Simulation summary

C₆Br₆ in P2₁/c, +1.5% biaxial strain in the (100) plane by r²SCAN+D3(BJ) => V/N 21.4 Å³/atom